Calculations on C on Al's site next to interstitial O in α-Al2O3 (space group R-3c) with PBE0 yield a pairing energy (positive = bound) for C_Al^{+} + O_i^{+} → (C_Al-O_i)^{2+} of 1.38 eV, a pairing energy (positive = bound) for C_Al^{+} + O_i^{0} → (C_Al-O_i)^{+} of 1.04 eV, a pairing energy (positive = bound) for C_Al^{+} + O_i^{2-} → (C_Al-O_i)^{-} of 3.59 eV and a pairing energy (positive = bound) for C_Al^{-} + O_i^{2-} → (C_Al-O_i)^{3-} of 2.50 eV.
Calculations on the (001) surface of MnCaSi (space group P4/nmm) (Ca termination above Si) with r²SCAN yield a site-projected magnetic moment of the outermost Mn atoms of 3.73 μ_B.
With r²SCAN with HSE06 band edges, we obtain for La replacing Zr in polar orthorhombic ZrO2 (growth conditions most conducive to defect formation) a formation energy at the VBM for charge state 0 of 2.65 eV and a formation energy at the VBM for charge state -1 of 3.52 eV.
Calculations on the (100) surface of K3OCl (space group Pnma) (2 K termination above Cl, from the bulk band edges) with r²SCAN+rVV10 (remark: The ionisation energy lies outside the usual range, so it may be wrong) yield an ionization potential of 1.52 eV.
With r²SCAN with HSE06 band edges, we obtain for a native Na interstitial in Na8CsB21O36 (space group I-4) (remark: further charges may be stable) an unpaired electron count at charge +1 of 0.00 and an unpaired electron count at charge 0 of 1.
Calculations on the Ti vacancy in TiMg6O8 (space group Fm-3m) with HSE06 yield a (3-/4-) CTL above the VBM of 3.26 eV and a (3-/4-) CTL below the CBM of 2.21 eV.
With r²SCAN, we obtain for a neutral B vacancy in UCrB4 (space group Pbam) (site 4h at 0.11 0.55 0.5, B-rich) a formation energy of 2.65 eV.
Calculations on Se on the Ga site in Ga2CaSe4 (space group I422) with HSE06 (remark: further charges may be stable) yield a (3+/+) CTL above the VBM of 0.23 eV, a (3+/+) CTL below the CBM of 2.39 eV, a (+/0) CTL above the VBM of 1.14 eV, a donor ionization energy (+/0) of 1.49 eV, an acceptor ionization energy (0/-) of 1.30 eV and a (0/-) CTL below the CBM of 1.33 eV.
With r²SCAN with HSE06 band edges, we obtain for P replacing Si in CdCu2SiTeSe3 (space group Cm) a (+/0) CTL above the VBM of 0.92 eV, a donor ionization energy (+/0) of 0.45 eV, an acceptor ionization energy (0/-) of 1.29 eV and a (0/-) CTL below the CBM of 0.08 eV.
Calculations on a nitrogen–silicon divacancy in Si2N2O (space group Cmc2_1) with HSE06 (remark: v_N–v_Si can rearrange into a lower defect; another spin is within 0.1 eV) yield a total magnetic moment in charge state +2 of 3 μ_B.
In the lab, CeO2 (Fm-3m) shows a mean surface energy of 1.16 J/m² (surface enthalpy, anhydrous surface, averaged over facets, calorimetry on nanoparticles). Calculations on the (110) surface of fluorite CeO2 (half a layer of CeO2 termination above CeO2) with r²SCAN yield a specific surface energy of 1.10 J/m2.
With HSE06, we obtain for Nb replacing Hf in Zr3HfO8 (space group I-42m) a PL FWHM (300 K, hole capture, initial charge 0) of 0.69 eV.
With r²SCAN+rVV10 with HSE06 band edges, we obtain for Ag on the Zn site in ZnAg2SiTe4 (space group I-4) an acceptor ionization energy (0/-) of 0.10 eV and a (0/-) CTL below the CBM of 1.46 eV.
With r²SCAN, we obtain for Ga on Ti's site next to Mg on Ti's site in rutile TiO2 (space group P42/mnm) (remark: sensitive to the host's soft mode) a pairing energy (positive = bound) for Ga_Ti^{-} + Mg_Ti^{2-} → (Ga_Ti-Mg_Ti)^{3-} of 0.04 eV.
With r²SCAN, we obtain for a neutral Cd vacancy in YCdInS4 (space group Imma) (Cd-rich) a Δμ_tot of 0.0 μ_B.
Calculations on an interstitial H atom in PdSeO4 (space group C2/c) with HSE06 (remark: further charges may be stable) yield a (+/-) CTL above the VBM of 1.51 eV and a (+/-) CTL below the CBM of 1.79 eV.
With r²SCAN, we obtain for the (101) surface of ZnSr2Si2O7 (space group P-42_1m) (O (out of SiO3) termination above Sr, SiO2 (out of SiO3) and ZnO) a specific surface energy of 0.98 J/m2.
With r²SCAN, we obtain for Ca replacing Hf adjacent to In replacing Hf in m-HfO2 an energy of the lowest-lying structure found with net charge -3 and pair distance 4.54 Å, referenced to the closest pair of -0.08 eV.
With r²SCAN with HSE06 band edges, we obtain for a native O interstitial in Al2CaO4 (space group P2_1/m) (remark: further charges may be stable) a (+/0) CTL above the VBM of 1.12 eV, a donor ionization energy (+/0) of 5.76 eV, an acceptor ionization energy (0/-) of 2.69 eV, a (0/-) CTL below the CBM of 4.19 eV, a (-/2-) CTL above the VBM of 3.82 eV and a (-/2-) CTL below the CBM of 3.06 eV.
With r²SCAN, we obtain for a neutral Ru vacancy in B2 VRu (space group Pm-3m) (Ru-rich) an E_f (unrelaxed) of 2.30 eV and a Δμ_tot of -1.2 μ_B.
With r²SCAN, we obtain for the (11-20) surface of Pr4NS3Cl3 (space group P63mc) (ending in Cl (out of PrSCl) over PrS (out of PrSCl) and Pr2NSCl, from the bulk band edges) (remark: 4f levels left out) an electron affinity (EA) of 2.61 eV.
With r²SCAN with HSE06 band edges, we obtain for S on the Al site in AlTlGeS3 (space group P2_1/m) (growth conditions most conducive to defect formation) a formation energy at the VBM for charge state +1 of 3.40 eV, a formation energy at the VBM for charge state 0 of 3.21 eV and a formation energy at the VBM for charge state -1 of 3.22 eV.
Calculations on Sn replacing In adjacent to the Ga vacancy in ZnGaInO4 (space group P2/m) (chemically ordered alloy) with r²SCAN (remark: the host may rearrange around Sn_In–v_Ga(+1)) yield a metastable (+/0) CTL above the VBM of 0.03 eV.
Calculations on Pd on the Pt site in Pt2PdMgO6 (space group Cmmm) with r²SCAN with HSE06 band edges (remark: further charges may be stable) yield a ZPL for capture of a valence-band hole (initial charge state -1) of 1.48 eV, a relaxation energy E_rel (hole capture, initial charge -1) of 0.23 eV, an average phonon energy for hole capture in charge state -1 of 49 meV, a lower limit of the Huang-Rhys parameter for hole capture at q = -1 of 4.7, a classical hole capture barrier (q = -1) of 1.70 eV and an emission maximum assuming radiative hole capture by a center of charge -1 of 1.25 eV.
With r²SCAN, we obtain for the (110) surface of xenotime-type EuAsO4 (2 O termination above EuAs, from the bulk band edges) an ionization potential of 7.78 eV.
With r²SCAN, we obtain for the (11-1) surface of RuCu2O5 (space group C2/m) (O termination above half a layer of Cu and O) a site-projected magnetic moment of the outermost Cu atoms of 0.19 μ_B.
With HSE06, we obtain for the (10-11) surface of Ba2CaTe3 (space group P-3m1) (ending in half a plane of Ca over Te, from the bulk band edges) an electron affinity (EA) of 2.39 eV.
With r²SCAN with HSE06 band edges, we obtain for Cr replacing Cd in Cd3SiO5 (space group P4/nmm) (on the 2c site with fractional coordinates (0.25, 0.25, 0.46)) (remark: further charges may be stable) a (3+/2+) CTL above the VBM of 0.61 eV, a (3+/2+) CTL below the CBM of 1.91 eV, a (2+/+) CTL above the VBM of 1.39 eV and a (2+/+) CTL below the CBM of 1.13 eV.
With r²SCAN, we obtain for the (10-11) surface of hexagonal Fe3Ge (2 Fe termination above FeGe) a shift of the outer Fe atoms toward the vacuum, relative to the slab midplane of -0.20 Å.
Calculations on the (001) surface of Hf7ZrO16 (space group P1) (ending in 2 O over 2 O and HfZr, from the bulk band edges) with r²SCAN yield an electron affinity (EA) of 3.21 eV.
With HSE06, we obtain for Ga vacancy in chalcopyrite GaAlAs2 (space group I-42d) a (2-/3-) CTL above the VBM of 1.25 eV and a (2-/3-) CTL below the CBM of 0.83 eV.
Calculations on the (102) surface of CuEuOSe (space group P4/nmm) (CuO termination above Se) with r²SCAN yield a shift of the outer Cu atoms toward the vacuum, relative to the slab midplane of -0.60 Å and a shift of the outer O atoms toward the vacuum, relative to the slab midplane of 0.03 Å.